Calculated properties

We ran DFT (r2SCAN) on TlRbSn2O3 (thallium rubidium tin oxide) (space group R-3m, rhombohedral) (on the lattice of CsRbSn2O3) and found that its onset of strong absorption (10 per μm) is 1.928 eV, its reflectance at 589 nm is 31.09 %, its refractive index at 589 nm is 3.155, its extinction coefficient at 589 nm is 1.025, its refractive index at 193 nm is 1.505 and its extinction coefficient at 193 nm is 0.956.

When AgGaSeSO8 (space group C2/m) (C2/m order with 0% unlike pairs) is calculated with hybrid DFT (HSE06), the onset of strong absorption (10 per μm) is 6.391 eV, the reflectance at 589 nm is 7.192 %, the refractive index at 589 nm is 1.733, the extinction coefficient at 589 nm is 0.000, the refractive index at 193 nm is 2.010 and the extinction coefficient at 193 nm is 0.158.

We ran DFT (r2SCAN) on In3Al2Sb3As2 (space group Cm) and found that its onset of strong absorption (10 per μm) is 1.910 eV, its reflectance at 589 nm is 40.43 %, its refractive index at 589 nm is 4.316, its extinction coefficient at 589 nm is 0.849, its refractive index at 193 nm is 0.941 and its extinction coefficient at 193 nm is 2.293.

When Ge2O6SnZr (space group P4/mmm, tetragonal) is calculated with hybrid DFT (HSE06), the onset of strong absorption (10 per μm) is 3.846 eV, the reflectance at 589 nm is 18.68 %, the refractive index at 589 nm is 2.523, the extinction coefficient at 589 nm is 0.000, the refractive index at 193 nm is 1.857 and the extinction coefficient at 193 nm is 1.907.

When LuInCu2Te4 (lutetium indium copper telluride) (space group P2/m, monoclinic) is calculated with DFT (r2SCAN), the onset of strong absorption (10 per μm) is 1.609 eV, the reflectance at 589 nm is 37.74 %, the refractive index at 589 nm is 3.754, the extinction coefficient at 589 nm is 1.232, the refractive index at 193 nm is 1.430 and the extinction coefficient at 193 nm is 2.182.

We ran DFT (PBEsol) on Mg2As2O7 (space group C2/m) (on the lattice of Mg2Ta2O7) and found that its onset of strong absorption (10 per μm) is 3.676 eV, its reflectance at 589 nm is 10.84 %, its refractive index at 589 nm is 1.982, its extinction coefficient at 589 nm is 0.001, its refractive index at 193 nm is 1.823 and its extinction coefficient at 193 nm is 0.298.

We ran hybrid DFT (HSE06) on Sn3GeTe4 (space group P2/c) (-1.5% uniaxial strain along [001]) and found that its onset of strong absorption (10 per μm) is 0.888 eV, its reflectance at 589 nm is 73.54 %, its refractive index at 589 nm is 4.059, its extinction coefficient at 589 nm is 5.980, its refractive index at 193 nm is 1.361 and its extinction coefficient at 193 nm is 1.690.

When Cu2ZnSnS4 (copper zinc tin sulphide) (space group Pmn2_1, orthorhombic) (at 4 GPa) is calculated with DFT (r2SCAN), the onset of strong absorption (10 per μm) is 2.096 eV, the reflectance at 589 nm is 26.29 %, the refractive index at 589 nm is 3.022, the extinction coefficient at 589 nm is 0.474, the refractive index at 193 nm is 2.450 and the extinction coefficient at 193 nm is 1.655. Measurements on Cu2ZnSnS4 (I-4) at ambient pressure find a refractive index of 1.912 (at 193.7 nm, 300 K, spectroscopic ellipsometry).

When Li2CuSbS4 (space group Pc) (+2% biaxial strain in the (001) plane) is calculated with DFT (PBEsol), the onset of strong absorption (10 per μm) is 1.436 eV, the reflectance at 589 nm is 17.78 %, the refractive index at 589 nm is 2.272, the extinction coefficient at 589 nm is 0.589, the refractive index at 193 nm is 1.864 and the extinction coefficient at 193 nm is 1.739.

We ran DFT (PBEsol) on CsTlSe (cesium thallium selenide) (space group P4/nmm, tetragonal) and found that its onset of strong absorption (10 per μm) is 2.292 eV, its reflectance at 589 nm is 28.71 %, its refractive index at 589 nm is 3.268, its extinction coefficient at 589 nm is 0.347, its refractive index at 193 nm is 1.343 and its extinction coefficient at 193 nm is 0.991.

We ran MS0 on Si2C3 (space group C2/m) and found that its onset of strong absorption (10 per μm) is 3.108 eV, its reflectance at 589 nm is 26.41 %, its refractive index at 589 nm is 3.114, its extinction coefficient at 589 nm is 0.000, its refractive index at 193 nm is 3.249 and its extinction coefficient at 193 nm is 1.778.

When Be2STe3Zn2 (space group Pmm2, orthorhombic) (at 0.5 GPa) is calculated with B1WC, the onset of strong absorption (10 per μm) is 3.629 eV, the reflectance at 589 nm is 21.91 %, the refractive index at 589 nm is 2.760, the extinction coefficient at 589 nm is 0.000, the refractive index at 193 nm is 2.202 and the extinction coefficient at 193 nm is 2.691.